Computed values

Compound, System, Theory, Remark, Result
hydrogenated amorphous silicon carbon nitride (SiCN:H) with 39 at.% H (model composition Si36N22C28H54), "reaction Si-H + H2O → Si-OH + H2 of one molecule with one Si-H bond, at one 1.5 Å Si–H bond selected for a low transition-state energy, attacked Si coordinated by 1 H, 1 N and 2 C, leaving H by 1 Si", r2SCAN+rVV10, the glass is a bond-switching model, "change in zero-point energy on forming the prereaction complex from the gas-phase molecule and the empty glass 0.05 eV; ZPE correction to the TS energy (relative to the gas-phase molecule and the empty glass) -0.05 eV; ZPE correction to the reaction energy (relative to the free gas and the empty glass, by-product removed to the gas phase) -0.16 eV"
hydrogenated a-SiC containing 42 atom % H (Si40C44H60 supercell), "reaction Si-Si + HCl → Si-Cl + H-Si of one molecule with one Si-Si bond, at a representative 2.4 Å Si–Si bond, attacked Si coordinated by 1 H, 1 C and 2 Si, leaving Si by 3 C and 1 Si at 89°, 111° and 119° to the bond", r2SCAN+rVV10, the glass is a bond-switching model, change in zero-point energy on forming the prereaction complex from the gas-phase molecule and the empty glass 0.04 eV; reaction-energy zero-point correction ΔZPE (free gas and pristine glass as reference) 0.10 eV
densified amorphous SiO2, "reaction Si-O + H2O → Si-OH + H-O of one molecule with one Si-O bond, at one 1.65 Å bond picked for a low transition state, with the attacked Si bonded to 4 O, and the leaving O to 2 Si at an angle of 123° to the bond", r2SCAN+rVV10, the glass is a bond-switching model, change in zero-point energy on forming the prereaction complex from the gas-phase molecule and the empty glass 0.13 eV; ZPE correction to the TS energy (relative to the gas-phase molecule and the empty glass) 0.00 eV; reaction-energy zero-point correction ΔZPE (free gas and pristine glass as reference) 0.11 eV
amorphous hydrogenated silicon-rich nitride (SiN:H) with 13 atomic percent hydrogen (simulation cell Si52N56H16), "reaction Si-H + H2O → Si-OH + H2 of one molecule with one Si-H bond, attack at Si bearing 1 H and 3 N, leaving H attached to 1 Si, one 1.48 Å bond chosen as representative", r2SCAN+rVV10, the glass is a bond-switching model, "change in zero-point energy on forming the prereaction complex from the gas-phase molecule and the empty glass 0.06 eV; ZPE correction to the TS energy (relative to the gas-phase molecule and the empty glass) -0.04 eV; ZPE correction to the reaction energy (relative to the free gas and the empty glass, by-product removed to the gas phase) -0.16 eV"
organosilicate glass (SiCOH) with CH2 as a quarter of its bridges (modelled as Si32C16O48H32), "reaction Si-O + H2O → Si-OH + H-O of one molecule with one Si-O bond, at one 1.63 Å bond picked for a low transition state, with the attacked Si bonded to 3 O and 1 C, and the leaving O to 2 Si at an angle of 138° to the bond", r2SCAN+rVV10, the glass is a bond-switching model, change in zero-point energy on forming the prereaction complex from the gas-phase molecule and the empty glass 0.07 eV; reaction-energy zero-point correction ΔZPE (free gas and pristine glass as reference) 0.12 eV
"amorphous silicon nitride with 20 at.% incorporated H (SiN:H, simulated as Si44N62H26)", "reaction Si-H + NH3 → Si-NH2 + H2 of one molecule with one Si-H bond, at one Si–H bond of length 1.49 Å chosen for an energetically low product, with nearest neighbours 1 H and 3 N for the attacked atom and 1 Si for the leaving atom", r2SCAN+rVV10, the glass is a bond-switching model, change in zero-point energy on forming the prereaction complex from the gas-phase molecule and the empty glass 0.05 eV; ZPE correction to the TS energy (relative to the gas-phase molecule and the empty glass) -0.04 eV